Within DFT-PBEsol, tetragonal Mn1 Ni1 Rh1 Ta1 [I-4m2] (on the lattice of TaMnIrRh) is found to have a density of states N(E) averaged over approximately EF ± 0.4 eV of 0.876 states/eV per atom, a G_Hill of 67.48 GPa, a modulus of elasticity (Hill average) of 175.4 GPa, a largest local magnetic moment (spin contribution) of 3.027 Bohr magnetons, a polycrystalline Poisson's ratio ν (Hill average) of 0.299 and an isotropic aggregate VP of 4.499 km/s.
Within r2SCAN+D3(BJ), orthorhombic S8 Ta1 V2 W1 [Pmm2] (spins alternating (010) planes) is found to have a density of states N(E) averaged over approximately EF ± 0.4 eV of 0.280 states/eV per atom, a spin polarization near EF of -5.46 %, a largest local magnetic moment (spin contribution) of 1.319 Bohr magnetons and an energy relative to the solution obtained from ferromagnetic initial spins of 4.39 meV per V atom.
rhombohedral Ag3 Mn3 S8 V1 [R-3m] (-0.75% biaxial strain in the (0001) plane) was studied in DFT-r2SCAN, where its density of states N(E) averaged over approximately EF ± 0.4 eV equals 0.328 states/eV per atom, its spin polarization near EF equals 91.24 % and its largest local magnetic moment (spin contribution) equals 3.656 Bohr magnetons.
Within TASK, GeCoSi [Pnma] is found to have a density of states N(E) averaged over approximately EF ± 0.4 eV of 0.483 states/eV per atom.
Within HSE12s, cubic Fe13 Ge3 [Pm-3m] (+1.5% uniaxial strain along [111]) is found to have a density of states N(E) averaged over approximately EF ± 0.4 eV of 0.257 states/eV per atom, a spin polarization near EF of -21.01 % and a largest local magnetic moment (spin contribution) of 3.234 Bohr magnetons.
Within DFT (LDA), trigonal Al4 As1 Ga2 N5 [P3m1] is found to have a density of states N(E) averaged over approximately EF ± 0.4 eV of 0.163 states/eV per atom.
Within DFT-PBEsol, tetragonal Ag2 Cu1 N1 Te4 [P-42c] is found to have a density of states N(E) averaged over approximately EF ± 0.4 eV of 0.484 states/eV per atom and a ΔE relative to the I-4 configuration of 5.183 meV/atom.
trigonal Mo1 Nb1 Te4 [P-3m1] was studied in DFT-HSE06, where its density of states N(E) averaged over approximately EF ± 0.4 eV equals 0.342 states/eV per atom.